## NbMnCo(110) surface (Imma)
DFT-r2SCAN results
surface energy per unit area: 2.55 J m-2